Computed values

Sn2PbS2I2 (C2/m, monoclinic) / PBEsol (remark: doubtful) / mean clamped-ion dielectric constant 9.891 / mean long-wavelength refractive index 3.145